- monoclinic CuInSeS [Cc, monoclinic], ordering with P1 symmetry, 67% of pairs unlike: DFT-LDA (remark: doubtful: it includes the strain energy of another functional's geometry) energy relative to the Cc order 0.061 meV/atom
- AlGaSSe2 [Cm], Cm order with 57% unlike pairs: vdW-DF3-opt1 (remark: doubtful: it includes the strain energy of another functional's geometry) energy relative to the Cc order -1.337 meV/atom
- monoclinic CdGePAs [Pc, monoclinic]: GGA-PBEsol energy relative to the Cc order 1.674 meV/atom
- MgZn2Te3 [Cm]: MACE-MPA-0 (machine-learned potential) energy relative to the Cc order 2.907 meV/atom
- monoclinic MgCd₂Te₃ [Cm, monoclinic], Imm2-ordered: r²SCAN energy relative to the Cc order -0.017 meV/atom
- orthorhombic Cu₂SiS₃ [Imm2, orthorhombic]: GGA-PBEsol energy relative to the Cc order 9.141 meV/atom